DFT results

TiHfCN [P4/mmm, no. 123] (uniaxial ε_[001] = +1.6%, ε⊥ = 0) was studied in PET-OMAD-S (machine-learned potential), where its min. optical phonon freq. at Γ (imag. as negative) equals 213.9 cm⁻¹.

Within r2SCAN+rVV10, WMoS2Se2 [P-6m2, no. 187] is found to have a min. optical phonon freq. at Γ (imag. as negative) of 24.75 cm⁻¹.

silicon disulfide (SiS2) [P21/c, no. 14] (+1.5% isotropic strain within the (100) plane) was studied in r2SCAN+rVV10, where its min. optical phonon freq. at Γ (imag. as negative) equals 83.16 cm⁻¹.

α-magnesium antimonide was studied in DFT (r2SCAN), where its min. optical phonon freq. at Γ (imag. as negative) equals 76.76 cm⁻¹.

Within PET-OMat-S (machine-learned potential), Co3Pb2 [R-3m, no. 166] is found to have a min. optical phonon freq. at Γ (imag. as negative) of 38.51 cm⁻¹.

A 2D slab of titanium disulfide (TiS2) was studied in GFN1-xTB (tight binding), where its min. optical phonon freq. at Γ (imag. as negative) equals 196.6 cm⁻¹.

Within PET-OMAD-S (machine-learned potential), CsLaS2 [R-3m, no. 166] (+1% isotropic strain within the (0001) plane) is found to have a min. optical phonon freq. at Γ (imag. as negative) of 54.58 cm⁻¹.

Ca2AuAs [Fm-3m, no. 225] was studied in DFT (PBE), where its min. optical phonon freq. at Γ (imag. as negative) equals 62.46 cm⁻¹.